Simulation summary

Q: What does PBE give for indium nitride (remark: doubtful: it includes the strain energy of another functional's geometry)?
A: The E<sub>form</sub> is 0.09 eV/atom.
Measurements on it find a formation enthalpy of -4.2 kcal/mol, or -0.0911 eV/atom (298 K).